Computed values

At the MACE-MPA-0 (machine-learned potential) level, orthorhombic Ta4Pd [Fmmm, no. 69] shows a polycrystalline shear modulus in the Voigt-Reuss-Hill approximation of 55.04 GPa, a VRH-averaged elastic modulus E of 151.2 GPa, a Poisson's ratio (Hill) of 0.373, a polycrystalline longitudinal sound velocity of 4.167 km/s, a vt (polycrystal) of 1.872 km/s and a Debye characteristic temperature from elastic data of 241.9 K. At the DFT (LDA) level, trigonal KNa2Cl3 [P-3m1, no. 164] shows a polycrystalline shear modulus in the Voigt-Reuss-Hill approximation of 15.06 GPa, a VRH-averaged elastic modulus E of 38.55 GPa, a c11 of 46.46 GPa, a c12 of 16.64 GPa and a c13 of 23.03 GPa. At the SevenNet-l3i5 (machine-learned potential) level, hexagonal VNiGe [P-6m2, no. 187] shows a polycrystalline shear modulus in the Voigt-Reuss-Hill approximation of 53.29 GPa, a VRH-averaged elastic modulus E of 147.6 GPa, an energy relative to the Pnma phase of 86.90 meV per atom, a Poisson's ratio (Hill) of 0.385, a polycrystalline longitudinal sound velocity of 6.036 km/s and a vt (polycrystal) of 2.609 km/s. According to SevenNet-l3i5 (machine-learned potential), cubic Mn2IrIn [F-43m, no. 216] has a polycrystalline shear modulus in the Voigt-Reuss-Hill approximation of 38.15 GPa, a VRH-averaged elastic modulus E of 104.5 GPa, a c11 of 155.8 GPa, a c12 of 122.3 GPa, a c44 of 65.47 GPa and a Poisson's ratio (Hill) of 0.369. At the SevenNet-l3i5 (machine-learned potential) level, rhombohedral SrPdBr6 [R-3, no. 148] shows a polycrystalline shear modulus in the Voigt-Reuss-Hill approximation of 5.61 GPa, a VRH-averaged elastic modulus E of 15.35 GPa, a c11 of 25.85 GPa, a c12 of 14.24 GPa, a c13 of 16.37 GPa and a c33 of 27.49 GPa. At the optB86b-vdW level, hexagonal ThBi [P6_3/mmc, no. 194] shows a polycrystalline shear modulus in the Voigt-Reuss-Hill approximation of 25.32 GPa, a VRH-averaged elastic modulus E of 67.76 GPa, an energy relative to the CsCl-type phase of 81.50 meV per atom, a Poisson's ratio (Hill) of 0.338, a polycrystalline longitudinal sound velocity of 3.121 km/s and a vt (polycrystal) of 1.545 km/s. At the DFT-HSE06 level, trigonal NaLiZnS2 [P3m1, no. 156] shows a polycrystalline shear modulus in the Voigt-Reuss-Hill approximation of 24.98 GPa, a VRH-averaged elastic modulus E of 62.64 GPa, a Poisson's ratio (Hill) of 0.254, a polycrystalline longitudinal sound velocity of 5.134 km/s, a vt (polycrystal) of 2.949 km/s and a Debye characteristic temperature from elastic data of 369.1 K. According to PET-OMat-S (machine-learned potential), cubic Nb4CuTe8 [F-43m, no. 216] (on the lattice of V4CuTe8) has a polycrystalline shear modulus in the Voigt-Reuss-Hill approximation of 14.90 GPa, a VRH-averaged elastic modulus E of 41.94 GPa, a c11 of 112.2 GPa, a c12 of 56.94 GPa, a c44 of 9.60 GPa and a Poisson's ratio (Hill) of 0.407. At the MACE-MPA-0 (machine-learned potential) level, tetragonal Ta3Cd2 [I4/mmm, no. 139] (remark: doubtful: it relaxed to a cell whose proportions differ from the given one's by over 8%) shows a polycrystalline shear modulus in the Voigt-Reuss-Hill approximation of 29.20 GPa, a VRH-averaged elastic modulus E of 79.64 GPa, a c11 of 147.5 GPa, a c12 of 103.7 GPa, a c13 of 94.67 GPa and a c33 of 88.47 GPa. At the MACE-MPA-0 (machine-learned potential) level, monoclinic Sr2BiNbO6 [C2/m, no. 12] shows a polycrystalline shear modulus in the Voigt-Reuss-Hill approximation of 43.87 GPa, a VRH-averaged elastic modulus E of 117.6 GPa, a Poisson's ratio (Hill) of 0.340, a polycrystalline longitudinal sound velocity of 5.408 km/s, a vt (polycrystal) of 2.661 km/s and a Debye characteristic temperature from elastic data of 357.8 K. At the MACE-MPA-0 (machine-learned potential) level, hexagonal BaLiBi [P6_3/mmc, no. 194] shows a polycrystalline shear modulus in the Voigt-Reuss-Hill approximation of 20.08 GPa, a VRH-averaged elastic modulus E of 48.07 GPa, a c11 of 58.15 GPa, a c12 of 9.60 GPa, a c13 of 16.94 GPa and a c33 of 36.99 GPa. At the SevenNet-0 (machine-learned potential) level, rhombohedral Lu2YAlO6 [R-3, no. 148] shows a polycrystalline shear modulus in the Voigt-Reuss-Hill approximation of 71.40 GPa, a VRH-averaged elastic modulus E of 181.5 GPa, a c11 of 313.5 GPa, a c12 of 122.0 GPa, a c13 of 47.33 GPa and a c33 of 190.9 GPa. At the Stillinger-Weber (force field) level, HgCd6Te7 [I-4m2] shows a polycrystalline shear modulus in the Voigt-Reuss-Hill approximation of 19.07 GPa, a VRH-averaged elastic modulus E of 49.78 GPa, a c11 of 70.20 GPa, a c12 of 24.86 GPa, a c13 of 32.70 GPa and a c33 of 62.29 GPa. According to PET-OMat-S (machine-learned potential), monoclinic Mg2Ir2Ga3 [C2/m, no. 12] has a polycrystalline shear modulus in the Voigt-Reuss-Hill approximation of 38.97 GPa, a VRH-averaged elastic modulus E of 102.0 GPa, a Poisson's ratio (Hill) of 0.308, a polycrystalline longitudinal sound velocity of 4.007 km/s, a vt (polycrystal) of 2.109 km/s and a Debye characteristic temperature from elastic data of 271.0 K. According to PET-OMat-S (machine-learned potential), tetragonal Fe8Zn [I4/mmm, no. 139] has a polycrystalline shear modulus in the Voigt-Reuss-Hill approximation of 60.38 GPa, a VRH-averaged elastic modulus E of 154.7 GPa, a c11 of 165.5 GPa, a c12 of 100.9 GPa, a c13 of 90.90 GPa and a c33 of 163.2 GPa. According to MACE-MPA-0 (machine-learned potential), rhombohedral LiSmS2 [R-3m, no. 166] has a polycrystalline shear modulus in the Voigt-Reuss-Hill approximation of 23.96 GPa, a VRH-averaged elastic modulus E of 60.85 GPa, a c11 of 99.79 GPa, a c12 of 31.82 GPa, a c13 of 20.47 GPa and a c33 of 63.67 GPa.